| Formula | Space group | Case | Theory | Heat of formation [eV atom⁻¹] |
|---|---|---|---|---|
| olivine MgNiSiO4 | - | - | r2SCAN+U | -2.59 |
| La3Zn4Ga4 | Immm | - | r2SCAN | -0.60 |
| In2WO6 | P212121 | - | HSE06 | -1.83 |
| bilayer calcium ruthenate | Cmc21 | - | r2SCAN+U | -2.24 |
| Ba3Ir2O9 | R-3m | - | r2SCAN | -1.90 |
| MgSc2O4 | Fd-3m | - | r2SCAN0 | -3.63 |
| V2GaN | P63/mmc | - | r2SCAN | -0.86 |
| Ni-lizardite (1:1 nickel phyllosilicate) | - | - | r2SCAN | -1.78 |
| KNaTeO3 | P-3 | - | r2SCAN | -1.59 |
| Cu2HgSiTe4 | P-42m | - | r2SCAN+rVV10 | -0.09 |
| Li2MgIn | Fm-3m | - | r2SCAN | -0.27 |
| Y5Fe2Te2 | Cmcm | NM calculation | r2SCAN | -0.49 |
| LaCuCdAs2 | P3m1 | - | r2SCAN | -0.81 |
| ZrS5 | Cmcm | - | r2SCAN+D4 | -0.78 |
| TaRhP | Pnma | - | r2SCAN | -0.85 |
| SmThN2 | R-3m | - | r2SCAN | -1.77 |